First-principles data

According to MACE-MPA-0 (machine-learned potential), FeLa2BiO6 (R-3, rhombohedral) (uniaxially strained by -1.6% along [1-100]) has a volume of 14.8 Å³/atom.
According to DFT-LDA, ordered Al0.5Ga0.5N (P3m1, trigonal) has a volume of 10.7 Å³/atom.